{"formula": "SrCo2GeP", "sg": "Fmm2", "case": "Fmm2-type ordering", "xc": "MACE-MPA-0 (machine-learned potential)", "shear modulus (Hill average) [GPa]": 34.55, "Young's modulus (Hill average) [GPa]": 88.31, "highest zone-centre vibration of the computed cell [cm⁻¹]": 346.3, "energy relative to the I4mm order [meV/atom]": 6.638, "Poisson's ratio (Hill average)": 0.278, "longitudinal speed of sound in a polycrystal [km/s]": 4.362}
{"formula": "Ag3Mg2F7", "sg": "I4/mmm", "case": "P = 16 GPa", "xc": "HSE", "calculated band gap [eV]": 3.6}